Simulation summary

| Formula | Symmetry | Case | measured | Theory | Result |
|---|---|---|---|---|---|
| rubidium copper fluoride (RbCuF6) | R-3 | - | - | PET-MAD-S 1.6 (machine-learned potential) | elastic modulus C44 1.96 GPa; Poisson's ratio ν_H in the Hill approximation 0.377; polycrystalline P-wave velocity 2.499 km/s; shear sound speed (polycrystalline) 1.110 km/s; Debye temperature from elastic constants 151.3 K |
| In7GaSb5As3 | P3m1 | at 4 GPa | - | DFT-r2SCAN | relative volume variation -6.905 % |
| NaInAsH | P63mc | - | - | DFT-r2SCAN | Debye temperature from elastic constants 265.5 K |
| iron disilicide | P6/mmm | - | FeSi2 (Cmce): band gap 0.87 eV (direct, optical absorption) | HISS | calculated energy band gap 0.00 eV |
| C4H7BrINS2 | Cc | -1.5% uniaxial strain along [100] | - | r2SCAN+D3(BJ) | effective mass of electrons 5.94 mₑ |
| SrAl2HfO6 | R32 | - | - | mBJ | effective mass of electrons 0.81 mₑ |
| AlGaS2Se | Cmc2_1 | +1.6% biaxial strain in the (010) plane | - | HSE06+D3 | calculated energy band gap 3.15 eV |
| K2BaSiSe4 | I-42m | - | - | DFT-PBEsol | calculated energy band gap 2.21 eV |
| Mg2Cu4SiGeS6Se2 | Cm | at 10 GPa | - | OFR2 | effective mass of electrons 0.32 mₑ |
| HP1-SiS2 | P21/c | -3.6% uniaxial strain along [001] | - | BEEF-vdW | calculated energy band gap 3.40 eV |
| Ta2Pd4Hg3 intermetallic | C2/m | - | - | MS-B86bl | N(E) within ~0.2 eV of E_F 0.592 states/eV per atom |
| Cr2Ga2Se5 | P-3m1 | - | - | DFT (LDA) | B_0 41 GPa |
| Sn4Ge10SiC | P1 | -1.5% biaxial strain in the (001) plane | - | PET-OMAD-S (machine-learned potential) | strain energy E_s 3.776 meV atom⁻¹; average in-plane stress (tensile positive) -1.716 GPa |
| Sn6Si3C | I-4m2 | - | - | PET-OMat-S (machine-learned potential) | Voigt–Reuss–Hill shear modulus 20.99 GPa; Hill Young's modulus E_H 55.79 GPa; elastic modulus C11 73.80 GPa; elastic modulus C12 45.94 GPa; elastic modulus C13 43.92 GPa; elastic modulus C33 73.61 GPa |
| MgNiGa intermetallic | I4mm | on the lattice of MgPdGa | - | DFT-HSE06 | N(E) within ~0.2 eV of E_F 0.309 states/eV per atom; average band velocity magnitude at E_F 8.577 10⁵ m/s |
| V5MnCo4 | P4/mmm | - | - | DFT-PBEsol | mean atomic volume 11.6 A^3/atom |